First-principles data

[ωB97M-V/SMD//B3LYP-D4] the first intermediate in the aqueous cleavage of the Si-N bond of SiF3-NHSiH3 (a cluster model of silicon nitride) by H3PO4, 3 further explicit waters, etchant at 1 mol/L, associative path; at this point: adduct: Wiberg bond order (WBO) of the silicon–nitrogen bond to the leaving group = 0.80, IAO charge on the central Si atom = 1.96 e, IAO atomic charge on the departing N atom = -1.20 e, Si-O Wiberg bond order (new bond) = 0.59
[PBE0-D3(BJ)] the gas-phase reaction Zn(C2H5)(acac) → Zn(C2H5)(CH3) + CH3C(O)CHCO, acac: acetylacetonate (remark: not checked against measurements): ΔH_rxn at 298 K = 231.0 kJ/mol, ΔS at 298 K and 1 bar = 203 J/(mol K)
[ωB97M-V//ωB97X-D3(BJ)] gas-phase dissociative ionization e⁻ + Ir(MeCp) → Ir⁺ + MeCp + 2 e⁻ (remark: not checked against measurements; includes a large, rough spin-orbit shift; a ground state's spin is unsure): thermochemical threshold Eth(0 K) = 11.69 eV
[r²SCAN+rVV10] TiN(111), with a full layer of NH in the places of the next N, etch step *NH + HCl(g) → Cl (held as an anion, near the surface but with no covalent bond to it) + *NH-H (HCl splitting its H-Cl bond), surface unit cell of 0.93 nm²: zero-point energy contribution to the adsorption energy prior to reaction = 0.04 eV, ZPVE correction to ΔE_rxn (product relative to separated reactants) = 0.14 eV
[r²SCAN + harmonic transition-state theory] vacant N site near the interface of Si3N4 on both polar faces of Al0.25Ga0.75N, 1.4 Å into the amorphous Si3N4 from interface 2, the N face, (000-1), of Al0.25Ga0.75N against Si3N4, total charge +2, reaction: H in the N vacancy → the vacancy + H on a nearby anion (remark: one path at one site in one model; only H's modes are counted; no tunnelling; not checked against measurements): hydrogen/deuterium rate ratio of the forward reaction at 125 °C = 2.7, hydrogen/deuterium rate ratio of the forward reaction at 400 °C = 1.9, reverse-rate isotope ratio, H over D, at T = 125 °C = 5.1, reverse-rate isotope ratio, H over D, at T = 400 °C = 2.7
[LAK on r²SCAN geometries] InGaZnO4 in the amorphous state, O atom (bonded to 1 In, 1 Ga and 1 Zn; to 1 In, 1 Ga and 2 Zn without the defect; 3.11 Å from the defect) at interstitial H (charge -1; as a hydroxyl; nearest metals Zn at 2.2 Å, Zn at 2.4 Å, In at 2.8 Å, Ga at 2.9 Å and Zn at 3.1 Å) (remark: such values missed their lab check; a learned potential made the glass; metals trap two of the electrons, and in HSE06 such forms are almost never as stable as charge +1; includes a lasting rearrangement of the glass): ¹⁷O C_Q = 4.62 MHz
[r²SCAN on r²SCAN+rVV10 geometries] unpassivated silicon (100) in the p(2×2) tilted-dimer structure, C atom (bonded to 3 H and Si; one of 3 alike) of intact adsorbed SiHMe3, coverage 0.85 × 10¹⁴ cm⁻²: net Bader charge of the carbon atom in the ground state = -0.85 e, net Bader charge of the core-ionized carbon atom, core-hole charge included = -1.45 e, adsorbate's uptake of Bader electrons in response to core ionisation (overstates the charge transfer) = 0.16, highest minus lowest initial-state C 1s core-level shift (CLS) among like atoms = 0.11 eV
[rev-vdW-DF2] stack of MoSe2, WSe2 and WSe2 (bottom to top) in AbA BcB AbA stacking, stacking listed bottom to top, anions in uppercase, layers strained to a common in-plane lattice constant (remark: not checked against measurements): calculated bandgap energy = 1.06 eV
[ωB97X-D3(BJ)] gaseous CaF2⁻, doublet, anion of: calcium difluoride: ZPE = 0.068 eV
[ωB97M-V//ωB97X-D3(BJ)] gas-phase reaction TaHCl4⁻ → TaCl4 + H⁻ (remark: not checked against measurements): energy of dissociation at 0 K = 3.93 eV
[optB88-vdW//rev-vdW-DF2] loss of the acetylacetonate ligand from Al(CH3CH(CH2)CH3)(acac)* to give Al(CH3CH(CH2)CH3)* and acac* on Al/Sc-terminated Al3Sc(111), acac: acetylacetonate (remark: this method puts whole depositions too far uphill): ΔE_rxn (species adsorbed separately) = 0.18 eV
[harmonic transition-state theory on optB88-vdW//rev-vdW-DF2] the reaction NO* → N* + O* on Rh(211) (remark: the same calculation in rev-vdW-DF2 missed its lab check on barriers): log10 of the forward rate coefficient in s⁻¹ at 200 °C = 6.2, log10 of the forward rate coefficient in s⁻¹ at 300 °C = 7.2, log10 of the forward rate coefficient in s⁻¹ at 400 °C = 7.9, log10 of the reverse reaction rate per site in s⁻¹ at unit coverages and 300 °C = -1.4